DFT (r2SCAN) gives Zn3Mg3S4Se2 (P3m1, #156) (+2% strain applied along the [1-100] axis) an average electron effective mass of 0.21 mₑ.